DFT results

hexagonal Ti₂CuAl₃ (#194), sheared by +3.6% between the [112̄0] and [0001] axes by GGA-PBEsol => mean density of states in a window of roughly ±0.4 eV centred on EF 0.815 states/eV per atom, spin polarization near the Fermi level -6.39 %, highest spin moment of any atom 0.271 μ_B, E_strained − E_unstrained 5.235 meV per atom, shear stress component 3.142 GPa